Calculated properties

| Crystal | Method | Remark | Result |
|---|---|---|---|
| Pb(111) on CaF2(111) (fluorite structure) | r²SCAN+rVV10 | this method failed a lab check: a work of adhesion's change between two substrates | work of separation 0.280 J/m²; work of adhesion (at most twice the metal's surface energy) 0.282 J/m²; contact angle 113 degrees |
| orthorhombic Ag2SeO4(011)/cubic BaZrO3(110) | r²SCAN+rVV10 | - | work of separation 1.38 J/m²; shortest distance across 2.17 Å; interface dipole -0.288 eV |
| rhombohedral B6O(0001)/monoclinic InTaO4(010) | r²SCAN+rVV10 | - | work of separation 3.35 J/m²; shortest distance across 1.42 Å; interface dipole 1.24 eV |
| tetragonal LaOF(100)/cubic Ge(100), coincidence cell 4 | r²SCAN+rVV10 | - | work of separation 0.944 J/m²; shortest distance across 1.85 Å; interface dipole -2.54 eV |